Calculated properties

* tetragonal IrRu₂Si₃ (space group P4/mmm, #123): PET-OMat-S (machine-learned potential) bulk modulus 242 GPa
* Ag3TiF7 (space group R3m), +2% uniaxial strain along [11-20]: r2SCAN lowest optical phonon at the zone centre (negative if imaginary) 61.23 cm⁻¹, mean electronic relative permittivity 3.438, long-wavelength refractive index (mean over directions) 1.854